Simulation summary

Within PBE+D3(BJ), the (11-20) face of rhombohedral indium aluminum oxide InAlO3 (space group R3c) (10.3 Å film) is found to have an electron affinity χ of 4.7 eV.

Within revPBE, a (110)-cut slab of GaSb (gallium(III) antimonide) (about 9 Å thick, with As for the outermost Sb) is found to have an electron affinity χ of 3.9 eV.

Within PBEsol, the (10-11) face of rhombohedral Ge3Si (space group R-3m) (3.4 Å film, hydrogen-capped) is found to have an electron affinity χ of 3.1 eV.

Within r2SCAN+D3(BJ), a 2D form of orthorhombic GaTeCl (space group Pnnm) (1 layer) is found to have an electron affinity χ of 4.1 eV.

A 2D form of monoclinic manganese platinum sulfide MnPtS4 (space group P2/m) (1 layer) was studied in HSE06 (remark: doubtful: the step to a band edge, which was taken from another method's bands, may not hold here), where its electron affinity χ equals 5.5 eV.

Within LDA, a 2D form of monoclinic hafnium zirconium selenide Hf2ZrSe6 (space group C2/m) (1 layer) is found to have an electron affinity χ of 5.4 eV.

The (110) surface of RbNaClI (space group P4mm) (9.7 Å film) was studied in HSE06@PBE, where its electron affinity χ equals 1.6 eV.

The (0001) face of rhombohedral Al2S3 (dialuminum trisulfide) (space group R-3c) (8.2 Å film) was studied in LDA, where its electron affinity χ equals 4.9 eV.

The (11-20) face of rhombohedral Pb5S3SeTe (space group R3m) (6.4 Å film) was studied in PBE, where its electron affinity χ equals 3.9 eV.

Within HSEsol, the (010) face of monoclinic Al3InP2Sb2 (space group Cm) (4.2 Å film) is found to have an electron affinity χ of 3.5 eV.

Within PBE, a 2D form of hexagonal Ga2SeS (space group P63mc) (2 layers) (remark: doubtful) is found to have an electron affinity χ of 4.3 eV.

The (111) face of diamond cubic elemental silicon (12.6 Å film, hydrogen-capped) was studied in PBE, where its electron affinity χ equals 3.8 eV.